Formula, Space group, Functional, Result
MoCu, Pnma, vdW-DF3-opt1, theoretical band-gap energy 0.00 eV
Ce2Au2O2TeS, Imma, PBEsol, net magnetization 0.09 Bohr magnetons per atom